First-principles data

Crystal	Space group	System	Theory	Bond length d of the most stretched Al–Al pair at a tensile strain of 0% [angstrom]	Bond length d of the most stretched Al–Al pair at a tensile strain of 1% [angstrom]	Bond length d of the most stretched Al–Al pair at a tensile strain of 2.5% [angstrom]	Bond length d of the most stretched Al–Al pair at a tensile strain of 5% [angstrom]	Bond length d of the most stretched Al–Al pair at a tensile strain of 7.5% [angstrom]	Bond length d of the most stretched Al–Al pair at a tensile strain of 10% [angstrom]
aluminum	Fm-3m, No. 225	uniaxial tension along [100] superimposed on a constant hydrostatic pressure of 8 GPa, other stress components relaxed, stress and strain relative to the hydrostatic state	r²SCAN	2.752	2.762	2.777	2.803	2.832	2.862